Calculated properties

Within LDA+SOC, RuFe2ZnC (#123) (under 15 GPa pressure) is found to have a net spin moment of 0.5 Bohr magnetons per atom.